DFT results

Calculations on WTaS4 (P-6m2, hexagonal) (in the unit cell of TaWSe4) with rev-vdW-DF2 yield a mean nearest-neighbour (NN) spacing of 2.482 angstrom and a mean S-site bond distance (CN = 3) of 2.482 angstrom.
With PBEsol, we obtain for GaTi6As (P-6m2, hexagonal) ((0001) biaxial strain, ε∥ = +2%, ε⊥ = 0) a mean nearest-neighbour (NN) spacing of 2.798 angstrom, a shortest Ga–neighbor distance in the first coordination shell of 2.804 angstrom and a maximum first-shell bond length around gallium of 2.860 angstrom.
Calculations on Ni3PtCo3Fe (Pmm2, orthorhombic) (under uniaxial strain of +2.4% in the [010] direction, other dimensions fixed) with PBEsol yield a mean nearest-neighbour (NN) spacing of 2.479 angstrom, a shortest Co–neighbor distance in the first coordination shell of 2.455 angstrom and a maximum first-shell bond length around cobalt of 2.621 angstrom.
Calculations on a sheet of MoO2Br2 (+1% biaxial strain in its plane) with PBE yield a mean nearest-neighbour (NN) spacing of 2.029 angstrom, a z_max − z_min of the atomic positions of 4.816 angstrom and a shortest Mo–neighbor distance in the first coordination shell of 1.731 angstrom.
With PBE, we obtain for Ni2Co3Si10 (Immm, orthorhombic) (+1.2% shear, axes [001] and [100]) a mean nearest-neighbour (NN) spacing of 2.315 angstrom, a shortest Co–neighbor distance in the first coordination shell of 2.308 angstrom and a maximum first-shell bond length around cobalt of 2.323 angstrom.
With PBEsol, we obtain for Ru3LaSi2 (P6/mmm, hexagonal) (in the unit cell of ThRu3Si2) a mean nearest-neighbour (NN) spacing of 2.545 angstrom and a mean La-site bond distance (CN = 20) of 3.312 angstrom.
With r2SCAN, we obtain for Hg3Pb3S2Se4 (P4mm, tetragonal) (in the unit cell of Pb3Cd3S2Se4) a mean nearest-neighbour (NN) spacing of 2.801 angstrom and a mean Hg-site bond distance (CN = 6) of 2.915 angstrom.
Calculations on Ga2NP (P3m1) (on the lattice of Al2NP) with PBEsol yield a mean nearest-neighbour (NN) spacing of 2.042 angstrom and an average Ga-site bond length (first coordination sphere) of 2.032 angstrom.